Calculated properties

DD-PBE0 on HSE06 geometries run on InGaZnO4 [P2/m], vacancy of Ga, Ga and Zn ordered in rows, charge 0, spin 1/2, about C1 symmetry, nucleus: O with 1 O at 1.32 Å and 1 In at 2.34 Å, part of the defect and with the most spin (remark: the state is in doubt) finished: isotropic ¹⁷O hyperfine coupling a = -50.8 MHz, axial ¹⁷O hyperfine coupling b (A∥ = a + 2b) = -90.3 MHz, quadrupole coupling eQVzz/h of ¹⁷O = 17.4 MHz, net spin on the atom (in its Voronoi cell) = 0.524 electrons
PBEsol on HSE06 geometries run on polar orthorhombic HfO2 [Pca21], C_O–V_O, charge -1, spin 1/2, on the O site with 3 Hf at a mean 2.10 Å and the O site with 4 Hf at a mean 2.18 Å, about C1 symmetry, nucleus: O with 3 Hf at 2.03 to 2.15 Å, 3.24 Å from the atom with the most spin (remark: this charge is never the stable one; the electron may be partly the host's own) finished: isotropic ¹⁷O hyperfine coupling a = -14.2 MHz, axial ¹⁷O hyperfine coupling b (A∥ = a + 2b) = -3.17 MHz, quadrupole coupling eQVzz/h of ¹⁷O = 1.27 MHz, net spin on the atom (in its Voronoi cell) = 0.047 electrons
DD-PBE0 on HSE06 geometries run on sinoite (Si2N2O), V_O center, charge -1, spin 1/2, about C1 symmetry, nucleus: O with 2 Si at 1.63 Å, 3.64 Å from the atom with the most spin finished: isotropic ¹⁷O hyperfine coupling a = -9.54 MHz, axial ¹⁷O hyperfine coupling b (A∥ = a + 2b) = -3.61 MHz, quadrupole coupling eQVzz/h of ¹⁷O = -4.86 MHz, net spin on the atom (in its Voronoi cell) = 0.040 electrons
PBEsol on HSE06 geometries run on monoclinic ZrO2, Ge_Zr center, charge +1, spin 1/2, about C1 symmetry, nucleus: O with 3 Zr at 2.14 to 2.21 Å, with the most spin finished: isotropic ¹⁷O hyperfine coupling a = -24.0 MHz, axial ¹⁷O hyperfine coupling b (A∥ = a + 2b) = -82.9 MHz, quadrupole coupling eQVzz/h of ¹⁷O = -7.77 MHz, net spin on the atom (in its Voronoi cell) = 0.542 electrons
PBEsol on HSE06 geometries run on wurtzite ZnO [P63mc], Cu on Zn's site next to N on O's site, charge 0, spin 1, about C1 symmetry, nucleus: O with 4 Zn at 1.96 to 1.99 Å, 3.72 Å from the atom with the most spin finished: isotropic ¹⁷O hyperfine coupling a = -1.65 MHz, axial ¹⁷O hyperfine coupling b (A∥ = a + 2b) = -2.25 MHz, quadrupole coupling eQVzz/h of ¹⁷O = -0.39 MHz, net spin on the atom (in its Voronoi cell) = 0.024 electrons
DD-PBE0 on HSE06 geometries run on monoclinic Ga2O3, Co_Ga center, charge +1, spin 1/2, on the Ga site with 6 O at a mean 2.00 Å, about Cs symmetry, nucleus: O with 1 Co at 1.84 Å and 2 Ga at 1.88 Å, 1.84 Å from the atom with the most spin finished: isotropic ¹⁷O hyperfine coupling a = -8.23 MHz, axial ¹⁷O hyperfine coupling b (A∥ = a + 2b) = -16.4 MHz, quadrupole coupling eQVzz/h of ¹⁷O = 6.45 MHz, net spin on the atom (in its Voronoi cell) = 0.059 electrons
r2SCAN on HSE06 geometries run on alpha-quartz SiO2 [P3221], Al on Si's site next to N on O's site, charge 0, spin 1, about C1 symmetry, nucleus: O with 1 Si at 1.58 Å and 1 Al at 1.70 Å, 2.78 Å from the atom with the most spin (remark: in a test radical the isotropic part was over 25% off the all-electron value) finished: isotropic ¹⁷O hyperfine coupling a = -4.45 MHz, axial ¹⁷O hyperfine coupling b (A∥ = a + 2b) = -2.54 MHz
r2SCAN on HSE06 geometries run on bixbyite In2O3 [Ia-3], Mn_In center, charge +1, spin 3/2, on the In site with 6 O at a mean 2.18 Å, about S6 symmetry, nucleus: O with 1 Mn at 1.96 Å and 3 In at 2.21 to 2.28 Å, 1.96 Å from the atom with the most spin, mean of 6 alike (remark: in a test radical the isotropic part was over 25% off the all-electron value) finished: isotropic ¹⁷O hyperfine coupling a = -1.21 MHz, axial ¹⁷O hyperfine coupling b (A∥ = a + 2b) = 2.79 MHz